Calculated properties

crystal; space group; method; result
ScTbGe; I4/mmm, no. 139; r2SCAN meta-GGA; "local magnetic moment on Tb excluding 4f moments 0.20 Bohr magnetons; local magnetic moment on Sc excluding 4f moments 0.26 Bohr magnetons; local magnetic moment on Ge excluding 4f moments -0.05 Bohr magnetons"
SmZn; Pm-3m; r2SCAN meta-GGA; local magnetic moment on Sm excluding 4f moments 0.08 Bohr magnetons
NpScNdO6; P-31c, no. 163; r2SCAN meta-GGA; "local magnetic moment on Np excluding 4f moments 1.01 Bohr magnetons; local magnetic moment on O excluding 4f moments -0.04 Bohr magnetons"
NiHoO3 perovskite; Pnma, no. 62; r2SCAN+U; local magnetic moment on Ni excluding 4f moments 1.14 Bohr magnetons